DFT results

Calculations on an O atom (bonded to 2 In and 1 Zn; 3.28 Å from the defect) at an O vacancy holding two H (charge +2; as one H on metal and a hydroxyl; the missing O was bonded to 1 In, 1 Ga and 2 Zn; nearest metals In at 1.8 Å, Zn at 2.0 Å, Zn at 2.2 Å, Ga at 2.4 Å and Zn at 3.6 Å) in a-In–Ga–Zn–O with cation ratio In:Ga:Zn = 2:1:1 with HSE06 on r2SCAN geometries (remark: such values missed their lab check; a learned potential made the glass) yield a ¹⁷O C_Q of 5.26 MHz.

Calculations on an O atom (bonded to 1 In, 1 Ga and 1 Zn; to 2 In, 1 Ga and 1 Zn without the defect; 2.82 Å from the defect) at an O vacancy holding two H (charge 0; as two H on metals; the missing O was bonded to 2 In and 1 Ga; nearest metals Ga at 1.8 Å, In at 2.3 Å, In at 2.4 Å, Ga at 3.2 Å and Ga at 3.4 Å) in amorphous InGaZnO$_{4}$ with a low mass density of 5.24 g cm⁻³ with LAK on r2SCAN geometries (remark: such values missed their lab check; a learned potential made the glass) yield a ¹⁷O C_Q of -2.81 MHz.

With r²SCAN, we obtain for an O atom (bonded to 3 In at 2.09 to 2.21 Å) in amorphous In$_{2}$O$_{3}$ (a-In$_{2}$O$_{3}$) (defect-free, melt-quenched sample 3) (remark: such values missed their lab check; a learned potential made the glass) a ¹⁷O C_Q of 6.44 MHz and a quadrupolar asymmetry parameter η$_{Q}$ of 0.36.

Calculations on an O atom (bonded to 1 In, 1 Ga and 2 Zn; 3.96 Å from the defect) at an O vacancy (charge +2; the missing O was bonded to 1 In, 1 Ga and 2 Zn; nearest metals Zn at 1.7 Å, In at 2.3 Å, Ga at 2.5 Å, Zn at 3.1 Å and Zn at 3.3 Å) in a-In–Ga–Zn–O with cation ratio In:Ga:Zn = 1:1:2 with LAK on r2SCAN geometries (remark: such values missed their lab check; a learned potential made the glass; includes a lasting rearrangement of the glass) yield a ¹⁷O C_Q of 2.48 MHz.